Calculated properties

compound & space group & functional & result & experiment \\
\hline
MgRhAuZn & #47 & DFT-r2SCAN & elastic constant (C11) 168 GPa; elastic constant (C12) 124 GPa; elastic constant (C13) 110 GPa; elastic constant (C22) 213 GPa; elastic constant (C23) 101 GPa; elastic constant (C33) 208 GPa & - \\
SrZn$_{13}$ & #226 & DFT-r2SCAN & elastic constant (C11) 179 GPa; elastic constant (C12) 37.9 GPa; elastic constant (C44) 50.3 GPa & - \\
Y$_{2}$Au$_{5}$Al$_{8}$Si$_{2}$ & #65 & DFT-r2SCAN & elastic constant (C44) 60.9 GPa; elastic constant (C55) 42.5 GPa; elastic constant (C66) 61.2 GPa & - \\
Co$_{3}$Ru & #187 & DFT-r2SCAN & elastic constant (C11) 407 GPa; elastic constant (C12) 181 GPa; elastic constant (C13) 140 GPa; elastic constant (C33) 436 GPa; elastic constant (C44) 96.3 GPa & - \\
V$_{2}$Ru$_{3}$Ir & #10 & DFT-r2SCAN & elastic constant (C44) 118 GPa; elastic constant (C55) 121 GPa; elastic constant (C66) 161 GPa; elastic constant (C15) -24.5 GPa; elastic constant (C25) 15.1 GPa; elastic constant (C35) -13.7 GPa & - \\
Cu$_{2}$AsPO$_{7}$ & #8 & DFT-r2SCAN & elastic constant (C46) 16.1 GPa & - \\
YRuRhGa$_{2}$ & #119 & DFT-r2SCAN & elastic constant (C11) 201 GPa; elastic constant (C12) 91.3 GPa; elastic constant (C13) 98.2 GPa; elastic constant (C33) 176 GPa; elastic constant (C44) 18.3 GPa; elastic constant (C66) 69.8 GPa & - \\
Ni$_{3}$Pt & #59 & DFT-r2SCAN & elastic constant (C11) 365 GPa; elastic constant (C12) 147 GPa; elastic constant (C13) 140 GPa; elastic constant (C22) 333 GPa; elastic constant (C23) 162 GPa; elastic constant (C33) 340 GPa & - \\
La$_{3}$WC$_{3}$ & #63 & DFT-r2SCAN & elastic constant (C11) 152 GPa; elastic constant (C12) 70.2 GPa; elastic constant (C13) 57.6 GPa; elastic constant (C22) 140 GPa; elastic constant (C23) 53.9 GPa; elastic constant (C33) 198 GPa & - \\
Pt$_{2}$CrS$_{6}$ & #12 & r2SCAN+rVV10 & elastic constant (C11) 55.6 GPa; elastic constant (C12) 29.6 GPa; elastic constant (C13) 28.6 GPa; elastic constant (C22) 146 GPa; elastic constant (C23) 50.8 GPa; elastic constant (C33) 121 GPa & - \\
LaYNiPt & Amm2 & DFT-r2SCAN & elastic constant (C11) 108 GPa; elastic constant (C12) 71.5 GPa; elastic constant (C13) 78.3 GPa; elastic constant (C22) 105 GPa; elastic constant (C23) 59.6 GPa; elastic constant (C33) 113 GPa & - \\
cubic zirconium(IV) oxide & - & DFT-r2SCAN & elastic constant (C11) 565 GPa; elastic constant (C12) 104 GPa; elastic constant (C44) 70.4 GPa & C11 410 GPa (cubic, single crystal), C12 110 GPa (cubic, single crystal), C44 60 GPa (cubic, single crystal) \\
MgIrAl$_{2}$ & #63 & DFT-r2SCAN & elastic constant (C11) 117 GPa; elastic constant (C12) 74.6 GPa; elastic constant (C13) 89.4 GPa; elastic constant (C22) 144 GPa; elastic constant (C23) 70.0 GPa; elastic constant (C33) 140 GPa & - \\
Zr$_{8}$Fe$_{2}$Zn & #12 & DFT-r2SCAN & elastic constant (C46) -7.1 GPa & - \\
Ni5Ge2 & P63cm & DFT-r2SCAN & elastic constant (C11) 276 GPa; elastic constant (C12) 189 GPa; elastic constant (C13) 136 GPa; elastic constant (C33) 296 GPa; elastic constant (C44) 41.2 GPa & - \\
LaGa$_{2}$Si$_{2}$ & #164 & DFT-r2SCAN & elastic constant (C11) 107 GPa; elastic constant (C12) 56.5 GPa; elastic constant (C13) 49.7 GPa; elastic constant (C33) 129 GPa; elastic constant (C44) 45.6 GPa; elastic constant (C14) 14.7 GPa & - \\